## CrTi5 [No. 65]
GGA-PBEsol results
Debye temperature from elastic constants: 406.6 K

## LuSrBaAsO6 [No. 216]
BLYP results
Debye temperature from elastic constants: 460.5 K